Task: estimate the PBEsol result for CsRbCaCl4 (space group I4mm).
Answer: electron effective mass m* 0.43 m_e

Task: estimate the optB86b-vdW result for Ca₂ScPd₃As₄ (space group P4̄m2, tetragonal).
Answer: DOS near EF (about ±0.4 eV) 0.386 states/eV per atom

Task: estimate the r2SCAN+rVV10 result for NiTaO₄ (space group I4₁md, tetragonal).
Answer: net magnetization 0.17 μB/atom

Q: What does BEEF-vdW give for Li₂BaGeO₄(100) (space group I4̄2m, tetragonal) (8.1 Å film)?
A: The theoretical band gap Eg is 2.74 eV.

Q: What does HSE06 give for V₇Si(100) (space group I4/mmm, tetragonal) (6.3 Å film) (remark: doubtful: it includes the strain energy of another functional's geometry)?
A: The surface energy is 2.78 J m-2.

Task: estimate the PBEsol result for a B atom occupying a Si lattice site (B(Si)) in SiO₂ (space group Im3̄m, cubic) (1 in 8).
Answer: net spin magnetisation per cell 1 μB and largest single-site spin moment (m_max) 0.134 μB

Q: What does PBEsol+DMFT give for Ti₆MnP₂ (space group P6̄2m, hexagonal)?
A: The largest persistent d-electron local moment in the paramagnet is 0.345 μB, the highest instantaneous on-site magnetic moment of the d electrons is 1.948 μB and the quasiparticle mass enhancement is 1.266.

Task: estimate the TASK result for InSeO₃F(100) (space group P1̄, triclinic) (8.2 Å film).
Answer: EA 3.22 eV

Q: What does rev-vdW-DF2 give for Sr₃ZnIn(010) (space group Cmcm, orthorhombic) (10.8 Å film)?
A: The E_vac − EF is 2.59 eV.

Task: estimate the PBEsol result for the (10-11) surface of MgNi6Ga8 (space group R-3) (11.2 Å film).
Answer: surface energy 1.77 J m-2

Q: What does PET-OMat-S (machine-learned potential) give for FeCuTi₄Si₄ (space group Cm, monoclinic)?
A: The mean atomic volume is 14.2 A^3/atom.

Q: What does OFR2 give for In₂BiSe₂S₂ (space group Imma, orthorhombic)?
A: The DOS near EF (about ±0.4 eV) is 0.252 states/eV per atom.

Q: What does r2SCAN give for Y₂Au₂Zn₃ (space group C2/m, monoclinic)?
A: The mean atomic volume is 19.5 A^3/atom.

Measurements on undoped In2Ge2O7 (C2/m) find a band gap of 4.43 eV.
Q: What does HSE06 give for a P atom occupying an In lattice site (P(In)) in pyrochlore In₂Ge₂O₇ (1 in 8)?
A: The theoretical width of the largest electronic gap close to EF is 2.455 eV and the theoretical energy gap between occupied and unoccupied states is 2.455 eV.

Task: estimate the r2SCAN+rVV10+SOC result for a Pd atom occupying an Ag lattice site (Pd(Ag)) (site 1 of 3) in ordered SrAg₂Sn₀.₅Ge₁.₅ (space group C222, orthorhombic) (1 in 12) (remark: doubtful: it includes the strain energy of another functional's geometry).
Answer: substitutional energy -0.86 eV

Experimentally, bulk GaAs0.5Sb0.5 (alloy, F-43m) has a band gap of 0.81 eV.
Task: estimate the r2SCAN result for the (110) surface of Ga2AsSb (space group Pmn21) (8.1 Å film).
Answer: theoretical band gap Eg 0.82 eV